{"compound": "Ca2Pt5AuAl4", "space_group": "Cmmm", "system": "ε = +1.5% along [001], all other strain components zero", "method": "DFT (PBEsol)", "remark": "without LO-TO splitting", "highest zone-center phonon frequency [cm⁻¹]": 403}
{"compound": "TaMoZnPt", "space_group": "Pmmm", "method": "DFT (r2SCAN)", "volume [Å³ per atom]": 15.4}
{"compound": "MgCd2ZnSSe3", "space_group": "Pm", "method": "hybrid DFT (HSE06)", "mean distance from the Zn site to its 4 nearest neighbours [Å]": 2.482}
{"compound": "In2Al5Sb7", "space_group": "R3m", "method": "r²SCAN0+SOC", "theoretical band gap [eV]": 1.87}